amorphous HfO₂ bearing 6.7 OH groups per square nanometer, F atom (bonded to C) of intact adsorbed CH2F2, adsorbate coverage of 0.84 per nm²
functional: r2SCAN on r2SCAN+rVV10 geometries
remark: one small patch, and a learned potential made the glass
Bader effective charge of fluorine in the ground state: -0.68 e
net Bader charge of the core-ionized fluorine atom, core-hole charge included: 0.05 e
increase in the adsorbate's Bader electron population with the core hole (an overestimate of the charge transfer): 0.09